Crystal & Symmetry & Theory & Remark & Mixing energy relative to ScTiNi4Al2 and ScTiNi4Ga2 in the P-6m2 structure [meV atom⁻¹] \\
\hline
ScTiNi4AlGa & Imm2 & HSE06 & doubtful: it includes the strain energy of another functional's geometry & -1.502 \\